Calculated properties

When the point defect Co_Hf in zircon-type hafnium(IV) silicate (charge -2, spin 3/2, about Cs symmetry, nucleus: O with 1 Si at 1.60 Å and 1 Hf at 2.03 Å, 2.33 Å from the atom with the most spin, mean of 2 alike) is calculated with DD-PBE0 on HSE06 geometries, the isotropic ¹⁷O hyperfine coupling a is -5.84 MHz, the axial ¹⁷O hyperfine coupling b (A∥ = a + 2b) is -1.80 MHz, the quadrupole coupling eQVzz/h of ¹⁷O is -3.39 MHz and the net spin on the atom (in its Voronoi cell) is 0.021 electrons. We ran r²SCAN on HSE06 geometries on the point defect Mn_Sn in tetragonal rutile tin(IV) oxide (charge -1, spin 2, about C2h symmetry, nucleus: O with 2 Sn at 2.04 Å and 1 Mn at 2.05 Å, 2.05 Å from the atom with the most spin, mean of 2 alike) (remark: in a test radical the isotropic part was over 25% off the all-electron value) and found that its isotropic ¹⁷O hyperfine coupling a is -10.2 MHz and its axial ¹⁷O hyperfine coupling b (A∥ = a + 2b) is 0.46 MHz. We ran DD-PBE0 on HSE06 geometries on interstitial Ru in α-Al2O3 (space group R-3c) (charge -1, spin 1/2, about C1 symmetry, nucleus: O with 3 Al at 1.80 to 1.97 Å, 2.77 Å from the atom with the most spin) (remark: this charge is never the stable one) and found that its isotropic ¹⁷O hyperfine coupling a is -84.2 MHz, its axial ¹⁷O hyperfine coupling b (A∥ = a + 2b) is -7.78 MHz, its quadrupole coupling eQVzz/h of ¹⁷O is 2.58 MHz and its net spin on the atom (in its Voronoi cell) is 0.068 electrons. When the Al_Ge-N_O associate in rutile germanium(IV) oxide (space group P4_2/mnm) (charge +1, spin 1/2, about C1 symmetry, nucleus: O with 1 N at 1.42 Å, 1 Al at 1.97 Å and 1 Ge at 2.03 Å, 1.42 Å from the atom with the most spin) is calculated with hybrid DFT (HSE06) (remark: this charge is never the stable one), the isotropic ¹⁷O hyperfine coupling a is -9.20 MHz, the axial ¹⁷O hyperfine coupling b (A∥ = a + 2b) is -14.7 MHz, the quadrupole coupling eQVzz/h of ¹⁷O is -12.7 MHz, the field-gradient asymmetry η is 0.48, the net spin on the atom (in its Voronoi cell) is 0.068 electrons and the net s spin on the atom (in its PAW sphere) is 0.001 electrons. We ran hybrid DFT (HSE06) on the Mg_Si-Cu_i associate in α-quartz silicon(IV) oxide (charge +2, spin 3/2, about C1 symmetry, nucleus: O with 1 Si at 1.68 Å and 1 Mg at 1.95 Å, with the most spin) and found that its isotropic ¹⁷O hyperfine coupling a is -14.6 MHz, its axial ¹⁷O hyperfine coupling b (A∥ = a + 2b) is -43.1 MHz, its quadrupole coupling eQVzz/h of ¹⁷O is -14.7 MHz, its field-gradient asymmetry η is 0.45, its net spin on the atom (in its Voronoi cell) is 0.862 electrons and its net s spin on the atom (in its PAW sphere) is 0.012 electrons. We ran PBEsol on HSE06 geometries on the N_O-Y_Zr associate in zircon (ZrSiO4) (charge 0, spin 1, about Cs symmetry, nucleus: O with 1 Si at 1.58 Å, 1 Zr at 2.16 Å and 1 Y at 2.38 Å, 2.61 Å from the atom with the most spin) and found that its isotropic ¹⁷O hyperfine coupling a is -1.75 MHz, its axial ¹⁷O hyperfine coupling b (A∥ = a + 2b) is -3.48 MHz, its quadrupole coupling eQVzz/h of ¹⁷O is -2.57 MHz and its net spin on the atom (in its Voronoi cell) is 0.061 electrons. When Ru on Ti's site in tetragonal SrTiO3 (space group I4/mcm) (charge +1, spin 3/2, about C1 symmetry, nucleus: O with 1 Ru at 1.90 Å, 1 Ti at 2.09 Å and 2 Sr at 2.72 Å, 1.9 Å from the atom with the most spin) is calculated with PBEsol on HSE06 geometries (remark: some of the distortion may be the host's own), the isotropic ¹⁷O hyperfine coupling a is -1.52 MHz, the axial ¹⁷O hyperfine coupling b (A∥ = a + 2b) is 5.09 MHz, the quadrupole coupling eQVzz/h of ¹⁷O is -3.67 MHz and the net spin on the atom (in its Voronoi cell) is 0.198 electrons. When the F_O-La_Hf associate in m-hafnium(IV) oxide (charge +1, spin 1/2, on the O site with 3 Hf at a mean 2.08 Å, about C1 symmetry, nucleus: O with 1 O at 2.09 Å and 4 Hf at 2.21 to 2.46 Å, 2.09 Å from the atom with the most spin) is calculated with hybrid DFT (HSE06), the isotropic ¹⁷O hyperfine coupling a is -73.8 MHz, the axial ¹⁷O hyperfine coupling b (A∥ = a + 2b) is -73.7 MHz, the quadrupole coupling eQVzz/h of ¹⁷O is -7.13 MHz, the field-gradient asymmetry η is 0.04, the net spin on the atom (in its Voronoi cell) is 0.452 electrons and the net s spin on the atom (in its PAW sphere) is 0.012 electrons. When the Ti_Mg-H_i associate in cubic magnesium monoxide (space group Fm-3m) (charge 0, spin 1/2, about Cs symmetry, nucleus: O with 5 Mg at 2.11 to 2.14 Å and 1 Ti at 2.15 Å, 2.15 Å from the atom with the most spin, mean of 2 alike) is calculated with PBEsol on HSE06 geometries, the isotropic ¹⁷O hyperfine coupling a is 1.76 MHz, the axial ¹⁷O hyperfine coupling b (A∥ = a + 2b) is -1.73 MHz, the quadrupole coupling eQVzz/h of ¹⁷O is -0.65 MHz and the net spin on the atom (in its Voronoi cell) is 0.013 electrons. When the point defect Bi_Y in bixbyite yttrium sesquioxide (charge -1, spin 1/2, on the Y site with 6 O at a mean 2.28 Å, about C3 symmetry, nucleus: O with 3 Y at 2.20 to 2.30 Å and 1 Bi at 2.37 Å, 2.37 Å from the atom with the most spin, mean of 3 alike) is calculated with PBEsol on HSE06 geometries (remark: this charge is never the stable one), the isotropic ¹⁷O hyperfine coupling a is -20.3 MHz, the axial ¹⁷O hyperfine coupling b (A∥ = a + 2b) is -6.52 MHz, the quadrupole coupling eQVzz/h of ¹⁷O is -2.17 MHz and the net spin on the atom (in its Voronoi cell) is 0.060 electrons. We ran r²SCAN on HSE06 geometries on the point defect Rh_Zn in wurtzite zinc monoxide (charge 0, spin 3/2, about C3v symmetry, nucleus: O with 4 Zn at 1.96 to 1.98 Å, 4.99 Å from the atom with the most spin, mean of 3 alike) (remark: in a test radical the isotropic part was over 25% off the all-electron value) and found that its isotropic ¹⁷O hyperfine coupling a is -1.24 MHz and its axial ¹⁷O hyperfine coupling b (A∥ = a + 2b) is -0.23 MHz. When the Hf_La-V_La associate in hexagonal lanthanum sesquioxide (space group P-3m1) (charge -1, spin 1/2, about C1 symmetry, nucleus: O with 1 O at 2.20 Å and 5 La at 2.50 to 2.86 Å, with the most spin) is calculated with r²SCAN on HSE06 geometries (remark: this charge is never the stable one; not fully relaxed; in a test radical the isotropic part was over 25% off the all-electron value), the isotropic ¹⁷O hyperfine coupling a is -110 MHz and the axial ¹⁷O hyperfine coupling b (A∥ = a + 2b) is -79.1 MHz. We ran r²SCAN on HSE06 geometries on La on Zr's site next to Ta on Zr's site in monoclinic ZrO2 (space group P21/c) (charge +1, spin 1/2, about C1 symmetry, nucleus: O with 1 Ta at 2.02 Å, 1 Zr at 2.08 Å, 1 O at 2.09 Å and 1 La at 2.40 Å, 2.09 Å from the atom with the most spin) (remark: a lower, rearranged state exists; in a test radical the isotropic part was over 25% off the all-electron value) and found that its isotropic ¹⁷O hyperfine coupling a is -73.7 MHz and its axial ¹⁷O hyperfine coupling b (A∥ = a + 2b) is -63.6 MHz. We ran r²SCAN on HSE06 geometries on Ca on Ga's site next to a vacancy of O in β-Ga2O3 (space group C2/m) (charge +2, spin 1/2, on the Ga site with 4 O at a mean 1.84 Å and the O site with 3 Ga at a mean 1.91 Å, about C1 symmetry, nucleus: O with 2 Ga at 1.90 to 2.06 Å and 1 Ca at 2.34 Å, with the most spin) (remark: in a test radical the isotropic part was over 25% off the all-electron value) and found that its isotropic ¹⁷O hyperfine coupling a is -98.1 MHz and its axial ¹⁷O hyperfine coupling b (A∥ = a + 2b) is -113 MHz. We ran PBEsol on HSE06 geometries on the Mg_Hf-H_i associate in ordered Hf0.5Zr0.5O2 (space group Pc) (polar orthorhombic phase, Hf and Zr in alternate (001) planes, charge 0, spin 1/2, about C1 symmetry, nucleus: O with 2 Hf at 2.02 to 2.22 Å and 1 Zr at 2.17 Å, 2.59 Å from the atom with the most spin) (remark: this charge is never the stable one) and found that its isotropic ¹⁷O hyperfine coupling a is -10.0 MHz, its axial ¹⁷O hyperfine coupling b (A∥ = a + 2b) is -18.6 MHz, its quadrupole coupling eQVzz/h of ¹⁷O is 1.74 MHz and its net spin on the atom (in its Voronoi cell) is 0.118 electrons. When the Ga_Ti-V_O associate in rutile titanium(IV) oxide (charge 0, spin 1/2, about C1 symmetry, nucleus: O with 3 Ti at 1.84 to 2.02 Å, 2.02 Å from the atom with the most spin) is calculated with PBEsol on HSE06 geometries (remark: the defect's images may have set the spin's place), the isotropic ¹⁷O hyperfine coupling a is 4.27 MHz, the axial ¹⁷O hyperfine coupling b (A∥ = a + 2b) is -1.98 MHz, the quadrupole coupling eQVzz/h of ¹⁷O is -1.19 MHz and the net spin on the atom (in its Voronoi cell) is 0.013 electrons. We ran DD-PBE0 on HSE06 geometries on Mg on In's site next to Sn on In's site in bixbyite In2O3 (space group Ia-3) (charge +1, spin 1/2, on the In site with 6 O at a mean 2.18 Å and the In site with 6 O at a mean 2.19 Å, about C1 symmetry, nucleus: O with 1 Mg at 2.09 Å and 2 In at 2.29 Å, with the most spin) and found that its isotropic ¹⁷O hyperfine coupling a is -46.5 MHz, its axial ¹⁷O hyperfine coupling b (A∥ = a + 2b) is -113 MHz, its quadrupole coupling eQVzz/h of ¹⁷O is -12.9 MHz and its net spin on the atom (in its Voronoi cell) is 0.754 electrons.